Computed values

| Compound | System | Theory | Remark | N-N distance (broken bond, in the product) [Å] | N-N Mayer bond order (broken bond, in the product) | Ru-N distance (shorter new bond in the product) [Å] | Ru-N Mayer bond order (shorter new bond in the product) | Ru-N distance (longer new bond in the product) [Å] | Ru-N Mayer bond order (longer new bond in the product) |
|---|---|---|---|---|---|---|---|---|---|
| gas-phase oxidative addition Ru(acac)2(CO) + N2H4 → Ru(acac)2(NH2)2(CO) | acac: acetylacetonate | ωB97X-D3(BJ) | a species has a lower, rearranged form | 2.96 | 0.15 | 1.83 | 1.38 | 1.87 | 1.21 |